Task: estimate the r2SCAN result for Sr$_{2}$RhZn$_{5}$ (#107).
Answer: Drude plasma energy ħΩ_p 3.43 eV, √⟨v_F²⟩ 4.38 ×10⁵ m/s, interconnect figure of merit ρλ 19.3 ×10⁻¹⁶ Ω m², minimum plasma energy ħω_p 2.30 eV, largest principal plasma frequency 3.88 eV and resistivity × MFP along the best axis 15.2 ×10⁻¹⁶ Ω m²

Task: estimate the r2SCAN result for Ca$_{2}$PtCu$_{3}$Ga$_{4}$ (#115).
Answer: Drude plasma energy ħΩ_p 5.56 eV, √⟨v_F²⟩ 7.13 ×10⁵ m/s, interconnect figure of merit ρλ 12.0 ×10⁻¹⁶ Ω m², minimum plasma energy ħω_p 3.36 eV, largest principal plasma frequency 6.38 eV and resistivity × MFP along the best axis 9.16 ×10⁻¹⁶ Ω m²

Task: estimate the r2SCAN result for Ti4AgSi4 (C2/m).
Answer: Drude plasma energy ħΩ_p 2.65 eV, √⟨v_F²⟩ 2.95 ×10⁵ m/s, interconnect figure of merit ρλ 22.5 ×10⁻¹⁶ Ω m², minimum plasma energy ħω_p 2.44 eV, largest principal plasma frequency 2.91 eV and resistivity × MFP along the best axis 20.3 ×10⁻¹⁶ Ω m²

Task: estimate the r2SCAN result for La$_{4}$Rh$_{2}$Pd (#122).
Answer: Drude plasma energy ħΩ_p 1.47 eV, √⟨v_F²⟩ 3.79 ×10⁵ m/s, interconnect figure of merit ρλ 94.1 ×10⁻¹⁶ Ω m², minimum plasma energy ħω_p 1.38 eV, largest principal plasma frequency 1.52 eV and resistivity × MFP along the best axis 91.8 ×10⁻¹⁶ Ω m²

Q: What does r2SCAN give for V$_{6}$Mo$_{5}$Pd (#71)?
A: The Drude plasma energy ħΩ_p is 4.36 eV, the √⟨v_F²⟩ is 4.57 ×10⁵ m/s, the interconnect figure of merit ρλ is 12.7 ×10⁻¹⁶ Ω m², the minimum plasma energy ħω_p is 4.08 eV, the largest principal plasma frequency is 4.79 eV and the resistivity × MFP along the best axis is 11.0 ×10⁻¹⁶ Ω m².

Q: What does r2SCAN give for WMoRh$_{6}$ (#187)?
A: The Drude plasma energy ħΩ_p is 4.70 eV, the √⟨v_F²⟩ is 3.86 ×10⁵ m/s, the interconnect figure of merit ρλ is 9.56 ×10⁻¹⁶ Ω m², the minimum plasma energy ħω_p is 4.57 eV, the largest principal plasma frequency is 4.95 eV and the resistivity × MFP along the best axis is 8.04 ×10⁻¹⁶ Ω m².

Q: What does r2SCAN+rVV10 give for Ac$_{2}$Ni$_{2}$Se (#166)?
A: The Drude plasma energy ħΩ_p is 2.89 eV, the √⟨v_F²⟩ is 3.00 ×10⁵ m/s, the interconnect figure of merit ρλ is 21.2 ×10⁻¹⁶ Ω m², the minimum plasma energy ħω_p is 2.79 eV, the largest principal plasma frequency is 2.93 eV and the resistivity × MFP along the best axis is 19.8 ×10⁻¹⁶ Ω m².

Q: What does r2SCAN+U give for V$_{3}$F$_{10}$ (#51)?
A: The Drude plasma energy ħΩ_p is 1.08 eV, the √⟨v_F²⟩ is 1.51 ×10⁵ m/s, the interconnect figure of merit ρλ is 67.2 ×10⁻¹⁶ Ω m², the minimum plasma energy ħω_p is 0.18 eV, the largest principal plasma frequency is 1.61 eV and the resistivity × MFP along the best axis is 31.7 ×10⁻¹⁶ Ω m².

Task: estimate the r2SCAN result for the hafnium silver nitride Hf3AgN (Cmcm, No. 63).
Answer: Drude plasma energy ħΩ_p 3.31 eV, √⟨v_F²⟩ 3.38 ×10⁵ m/s, interconnect figure of merit ρλ 16.5 ×10⁻¹⁶ Ω m², minimum plasma energy ħω_p 2.57 eV, largest principal plasma frequency 4.29 eV and resistivity × MFP along the best axis 10.8 ×10⁻¹⁶ Ω m²

Task: estimate the r2SCAN+U+rVV10 result for Cs3Cu2MnBr8 (P-3m1).
Answer: Drude plasma energy ħΩ_p 0.59 eV, √⟨v_F²⟩ 1.19 ×10⁵ m/s, interconnect figure of merit ρλ 181 ×10⁻¹⁶ Ω m², minimum plasma energy ħω_p 0.06 eV, largest principal plasma frequency 0.73 eV and resistivity × MFP along the best axis 122 ×10⁻¹⁶ Ω m²

Q: What does r2SCAN give for Sc$_{3}$MgO (#47)?
A: The Drude plasma energy ħΩ_p is 3.14 eV, the √⟨v_F²⟩ is 3.30 ×10⁵ m/s, the interconnect figure of merit ρλ is 17.9 ×10⁻¹⁶ Ω m², the minimum plasma energy ħω_p is 2.33 eV, the largest principal plasma frequency is 4.07 eV and the resistivity × MFP along the best axis is 11.5 ×10⁻¹⁶ Ω m².

Q: What does r2SCAN give for Rh$_{3}$As$_{2}$ (#11)?
A: The Drude plasma energy ħΩ_p is 3.13 eV, the √⟨v_F²⟩ is 4.07 ×10⁵ m/s, the interconnect figure of merit ρλ is 21.5 ×10⁻¹⁶ Ω m², the minimum plasma energy ħω_p is 2.70 eV, the largest principal plasma frequency is 3.42 eV and the resistivity × MFP along the best axis is 17.5 ×10⁻¹⁶ Ω m².

Task: estimate the r2SCAN+rVV10 result for Sr$_{3}$Pd$_{4}$Sb$_{4}$ (#71).
Answer: Drude plasma energy ħΩ_p 3.35 eV, √⟨v_F²⟩ 5.11 ×10⁵ m/s, interconnect figure of merit ρλ 23.6 ×10⁻¹⁶ Ω m², minimum plasma energy ħω_p 2.30 eV, largest principal plasma frequency 4.02 eV and resistivity × MFP along the best axis 18.0 ×10⁻¹⁶ Ω m²

Q: What does r2SCAN give for Rh$_{2}$HfGe (#63)?
A: The Drude plasma energy ħΩ_p is 3.55 eV, the √⟨v_F²⟩ is 3.86 ×10⁵ m/s, the interconnect figure of merit ρλ is 16.4 ×10⁻¹⁶ Ω m², the minimum plasma energy ħω_p is 2.72 eV, the largest principal plasma frequency is 4.68 eV and the resistivity × MFP along the best axis is 9.75 ×10⁻¹⁶ Ω m².

Q: What does r2SCAN give for La2Ni5Zn2 (R-3m)?
A: The Drude plasma energy ħΩ_p is 2.72 eV, the √⟨v_F²⟩ is 3.06 ×10⁵ m/s, the interconnect figure of merit ρλ is 21.5 ×10⁻¹⁶ Ω m², the minimum plasma energy ħω_p is 2.66 eV, the largest principal plasma frequency is 2.84 eV and the resistivity × MFP along the best axis is 20.5 ×10⁻¹⁶ Ω m².

Q: What does r2SCAN give for La$_{8}$CoRh$_{2}$Pt (#10)?
A: The Drude plasma energy ħΩ_p is 2.31 eV, the √⟨v_F²⟩ is 2.94 ×10⁵ m/s, the interconnect figure of merit ρλ is 29.6 ×10⁻¹⁶ Ω m², the minimum plasma energy ħω_p is 1.94 eV, the largest principal plasma frequency is 2.82 eV and the resistivity × MFP along the best axis is 21.1 ×10⁻¹⁶ Ω m².